First-principles data

According to r²SCAN+rVV10, the reaction Co* + Cl* + HBr(g) → CoBr* + HCl(g) at the added Co atom (originally bonded to 4 Cl) on CoCl2(10-14) with one added CoCl2 unit (1.49 nm² cell) (remark: not checked against measurements) has a reaction energy for uptake of the ligand of -0.14 eV.

At the rev-vdW-DF2//r²SCAN+rVV10 level, the reaction Ca(HCOO)* + F* + HCOOH(g) → Ca(HCOO)2* + HF(g) at a top Ca atom (originally bonded to 7 F) on (111) CaF$_2$ (surface unit cell of 1.52 nm²) (remark: not checked against measurements) shows a reaction energy for uptake of the ligand of 0.16 eV.

At the r²SCAN+rVV10 level, the reaction Cu* + Br* + HCl(g) → CuCl* + HBr(g) at a top Cu atom (originally bonded to 3 Br) on CuBr(110) (1.78 nm² cell) (remark: not checked against measurements; the whole slab distorted, so it may not be the real surface) shows a reaction energy for uptake of the ligand of 0.22 eV.

At the RPBE//r²SCAN+rVV10 level, the reaction Mn* + THF(g) → Mn(THF)* at a top Mn atom (originally bonded to 5 Cl) on MnCl2(10-14) (1.58 nm² cell) (remark: not checked against measurements) shows a reaction energy for uptake of the ligand of -0.32 eV.

According to rev-vdW-DF2//r²SCAN+rVV10, the reaction Al(NMe2)2* + F* + Ga(NMe2)3(g) → Al(NMe2)3* + GaF(NMe2)2(g) at a top Al atom (originally bonded to 5 F) on α-AlF$_3$(11-20) surface (surface unit cell of 1.39 nm²) (remark: not checked against measurements; a state may be metastable) has a reaction energy for uptake of the ligand of 1.44 eV.

According to RPBE//r²SCAN+rVV10, the reaction SnH3* + F* + H2(g) → SnH4* + HF(g) at a top Sn atom (originally bonded to 6 F) on SnF4(001) (1.65 nm² cell) (remark: not checked against measurements; a state may be metastable) has a reaction energy for uptake of the ligand of 0.72 eV.

According to RPBE//r²SCAN+rVV10, the reaction LaBr2* + Cl* + HBr(g) → LaBr3* + HCl(g) at a top La atom (originally bonded to 8 Cl) on (10-10) LaCl$_3$ (surface unit cell of 1.96 nm²) (remark: not checked against measurements) has a reaction energy for uptake of the ligand of 0.05 eV.

According to r²SCAN+rVV10, the reaction Cu(py)* + pyridine(g) → Cu(py)2* (py = pyridine) at a top Cu atom (originally bonded to 3 I) on (110) CuI (surface unit cell of 1.52 nm²) (remark: not checked against measurements; a state may be metastable; crowded by its periodic images; includes a rearrangement of the surface) has a reaction energy for uptake of the ligand of -0.70 eV.

According to ωB97M-V//r²SCAN+rVV10, the reaction Si* + F* + CH3SH(g) → Si(SCH3)* + HF(g) at a top Si atom (originally bonded to 3 N and 1 F) on β-Si$_3$N$_4$(0001) slab whose surface carries 6.0 F atoms and 6.0 NH species per nm² (surface unit cell of 1.50 nm²) (remark: not checked against measurements) has a reaction energy for uptake of the ligand of 0.91 eV.

According to HSE06-D3(BJ)//r²SCAN+rVV10, the reaction Al* + DME(g) → Al(DME)* (DME = 1,2-dimethoxyethane) at a top Al atom (originally bonded to 3 F and 3 O) on fluorinated α-Al2O3(0001), with 10.2 F per nm² (in a rebuilt form of the surface, 1.37 nm² cell) (remark: not checked against measurements; a state may be metastable; the surface has many rebuilt forms, and lower ones may exist) has a reaction energy for uptake of the ligand of -2.33 eV.

At the rev-vdW-DF2//r²SCAN+rVV10 level, the reaction Sr* + F* + HNMe2(g) → Sr(NMe2)* + HF(g) at a top Sr atom (originally bonded to 7 F) on SrF2(111) (1.29 nm² cell) (remark: not checked against measurements) shows a reaction energy for uptake of the ligand of 2.21 eV.

At the rev-vdW-DF2//r²SCAN+rVV10 level, the reaction Sn(acnac)2* + Hacnac(g) → Sn(acnac)3* + H* (on O) (acnac = 4-iminopent-2-en-2-olate) at a top Sn atom (originally bonded to 5 O) on clean rutile SnO$_2$(110) surface (surface unit cell of 1.29 nm²) (remark: not checked against measurements; a state may be metastable; crowded by its periodic images; sensitive to the slab's thickness) shows a reaction energy for uptake of the ligand of -1.09 eV.

At the rev-vdW-DF2//r²SCAN+rVV10 level, the reaction Cu* + Cl* + CF3COOH(g) → Cu(CF3COO)* + HCl(g) at a top Cu atom (originally bonded to 3 Cl) on (110) CuCl (surface unit cell of 1.60 nm²) (remark: not checked against measurements; the whole slab distorted, so it may not be the real surface) shows a reaction energy for uptake of the ligand of 0.57 eV.

According to RPBE//r²SCAN+rVV10, the reaction Zr(py)* + pyridine(g) → Zr(py)2* (py = pyridine) at a top Zr atom (originally bonded to 6 F; already out on the surface, 6.4 Å from its lattice site) on fluorinated m-ZrO$_2$(-111), F areal density 18.0 × 10¹⁴ cm⁻² (with surface reconstruction, 1.33 nm² surface cell) (remark: not checked against measurements; crowded by its periodic images; includes a rearrangement of the surface; the surface has many rebuilt forms, and lower ones may exist; the surface is metastable, as it has a lower form) has a reaction energy for uptake of the ligand of -0.45 eV.

At the rev-vdW-DF2//r²SCAN+rVV10 level, the reaction Zn(PMe3)* + PMe3(g) → Zn(PMe3)2* at the added Zn atom (originally bonded to 5 F) on ZnF$_2$(110) + 1 ZnF$_2$ unit (surface unit cell of 1.65 nm²) (remark: not checked against measurements; a state may be metastable) shows a reaction energy for uptake of the ligand of -1.10 eV.

According to ωB97M-V//r²SCAN+rVV10, the reaction ZrBr3* + F* + HBr(g) → ZrBr4* + HF(g) at a top Zr atom (originally bonded to 6 F) on β-ZrF4(-111) (1.80 nm² cell) (remark: not checked against measurements; a state may be metastable) has a reaction energy for uptake of the ligand of 0.82 eV.

According to ωB97M-V//r²SCAN+rVV10, the reaction Ga* + F* + SiH4(g) → GaH* + SiH3F(g) at a top Ga atom (originally bonded to 3 N and 3 F) on GaN(0001), with three F for every four top Ga atoms (1.40 nm² cell) (remark: not checked against measurements; the polar slab has an unscreened field) has a reaction energy for uptake of the ligand of -0.23 eV.

At the rev-vdW-DF2//r²SCAN+rVV10 level, the reaction Zr(NMe2)2* + F* + HNMe2(g) → Zr(NMe2)3* + HF(g) at a top Zr atom (originally bonded to 6 F) on β-ZrF$_4$ (-111) surface (surface unit cell of 1.80 nm²) (remark: not checked against measurements; a state may be metastable) shows a reaction energy for uptake of the ligand of 1.28 eV.

At the RPBE//r²SCAN+rVV10 level, the reaction In(NH2)2* + F* + NH3(g) → In(NH2)3* + HF(g) at a top In atom (originally bonded to 3 O and 3 F) on fluorinated bixbyite In$_2$O$_3$(111), F areal density 3.4 × 10¹⁴ cm⁻² (surface unit cell of 1.78 nm²) (remark: not checked against measurements) shows a reaction energy for uptake of the ligand of 0.95 eV.

At the rev-vdW-DF2//r²SCAN+rVV10 level, the reaction Hf* + F* + H(Me2amd)(g) → Hf(Me2amd)* + HF(g) (Me2amd = N,N'-dimethylacetamidinate) at a top Hf atom (originally bonded to 6 F) on (-111) HfF$_4$ (surface unit cell of 1.78 nm²) (remark: not checked against measurements) shows a reaction energy for uptake of the ligand of -0.45 eV.

At the r²SCAN+rVV10 level, the reaction CaCl2* + TMEDA(g) → CaCl2(TMEDA)* (TMEDA = tetramethylethylenediamine) at a top Ca atom (originally bonded to 5 O) on bare CaO(100) (1.37 nm² cell) (remark: not checked against measurements; a state may be metastable) shows a reaction energy for uptake of the ligand of -0.77 eV.

At the r²SCAN+rVV10 level, the reaction YI2* + F* + HI(g) → YI3* + HF(g) at a top Y atom (originally bonded to 8 F) on (010) YF$_3$ (surface unit cell of 1.66 nm²) (remark: not checked against measurements) shows a reaction energy for uptake of the ligand of 0.25 eV.

According to RPBE//r²SCAN+rVV10, the reaction Sc* + F* + HCOOH(g) → Sc(HCOO)* + HF(g) at a top Sc atom (originally bonded to 6 F) on six-coordinated surface site of ScF$_3$(100) (surface unit cell of 1.62 nm²) (remark: not checked against measurements) has a reaction energy for uptake of the ligand of -0.24 eV.

According to HSE06-D3(BJ)//r²SCAN+rVV10, the reaction Si* + CF3COOH(g) → Si(CF3COO)* + H* (on O) at a top Si atom (originally bonded to 4 O) on a-SiO$_2$ carrying 1.4 free OH nm⁻² (surface unit cell of 1.45 nm²) (remark: not checked against measurements; a state may be metastable; one patch of a glass that a learned potential made; the site is in a strained three-membered ring; the surface is metastable, as it has a lower form) has a reaction energy for uptake of the ligand of -1.83 eV.